Computed values

polar orthorhombic (Pca21) ZrO2 with Zn on 3.12% of the cation sites and compensating vacancies on 1.56% of the O sites ((001) film at -2% biaxial strain, one quasi-random Zr31ZnO63 cell, uniform polarization reversal through the tetragonal structure) was studied in r2SCAN (remark: not checked against measurements), where its polarization switching barrier equals 33.2 meV per formula unit, its end-point energy difference of the switching path (final minus initial) at fixed dopant arrangement equals 10.1 meV per formula unit and its spontaneous polarization P_s (half the switched charge along c) equals 54.3 μC/cm2.

Nb diffusing by the vacancy mechanism in titanium trialuminide (#139) (from Nb_Al plus V_Al, ground-state pair has Nb moved to the Ti sublattice, rich-limit chemical potentials from the elements or vanishing vacancy formation energy, competing compounds neglected) was studied in optB86b-vdW on r2SCAN geometries (remark: the same calculation in r2SCAN missed its lab check; diffusion in real samples may be far faster), where its E_a for diffusion, equilibrium c_v, Ti-rich equals 2.86 eV and its E_a for diffusion, equilibrium c_v, Al-rich equals 3.40 eV.